Ag1 F1 S1 Sr1 [P4/nmm], point defect Vac_Ag by the study of a defect (r2SCAN+rVV10, against HSE06's band edges) → defect's formation energy in mid-gap, under the growth that favours it -0.62 eV
Se48S7 [C2], interstitial H by the study of a defect (r2SCAN+rVV10, against HSE06's band edges) → defect's formation energy in mid-gap, under the growth that favours it 1.25 eV
carbon dioxide (CO₂) [Cmce], point defect N_O by the study of a defect (r2SCAN+rVV10, against HSE06's band edges) → defect's formation energy in mid-gap, under the growth that favours it 3.84 eV
Al1 Cd2 Cu1 Te4 [I-42m], point defect Hᵢ by the study of a defect (r2SCAN+rVV10, against HSE06's band edges) → defect's formation energy in mid-gap, under the growth that favours it 1.76 eV
Ag1 Ga2 Li1 O4 [P-3m1], point defect Zn_Ga by the study of a defect (r2SCAN, against HSE06's band edges, with one trapped carrier's self-interaction removed) → defect's formation energy in mid-gap, under the growth that favours it 0.54 eV
Pd1 Se1 Si1 [Pca2₁], point defect Hᵢ by the study of a defect (r2SCAN, against HSE06's band edges) → defect's formation energy in mid-gap, under the growth that favours it 1.06 eV
MgAl6O10 [Cm], interstitial Na by the study of a defect (r2SCAN, against HSE06's band edges) → defect's formation energy in mid-gap, under the growth that favours it -1.37 eV, mid-gap cost of interstitial Na from its element -1.60 eV
Ag1 Al1 Be1 Cd1 S4 [Pc], point defect Pd_Ag by the study of a defect (r2SCAN+rVV10, against HSE06's band edges) → defect's formation energy in mid-gap, under the growth that favours it 1.23 eV